First-principles data

When fcc YH3 is calculated with r²SCAN, the permittivity at 633 nm (ε1) is 10 and the permittivity at 633 nm (ε2) is 13.